DFT results

1. EuRu4B4 in P42/n: PBE net spin moment 0.66 Bohr magnetons per atom
2. MgZr2Zn6 in #191: PBE net spin moment 0.00 Bohr magnetons per atom
3. Pd6SnSb in Fm-3m: r²SCAN net spin moment 0.00 Bohr magnetons per atom
4. BaBe2Si2 in #139: PBE net spin moment 0.00 Bohr magnetons per atom
5. MgAuGa in #216: r²SCAN net spin moment 0.00 Bohr magnetons per atom
6. Cu4CrBr7 in F-43m: r²SCAN+U net spin moment 0.25 Bohr magnetons per atom
7. KGeH3 in #11: r²SCAN net spin moment 0.00 Bohr magnetons per atom
8. MnRu2O6 in P-31m: r²SCAN+U net spin moment 0.11 Bohr magnetons per atom
9. MgVO2 in #166: r²SCAN+rVV10 net spin moment 0.00 Bohr magnetons per atom
10. LiLa2MnO6 in #148: r²SCAN+U net spin moment 0.20 Bohr magnetons per atom
11. TiAl3-type Pd3In: PBE net spin moment 0.00 Bohr magnetons per atom
12. Ca6GeBi2 in #189: r²SCAN+rVV10 net spin moment 0.22 Bohr magnetons per atom